Computed values

At the HSE06 hybrid DFT level, Sb on Al's site in InAlP2 (P-4m2) shows a nearest-neighbour Sb–P distance, charge state -1 of 2.58 Å and a displacement of Sb from the lattice site in charge state -1 of 0.66 Å.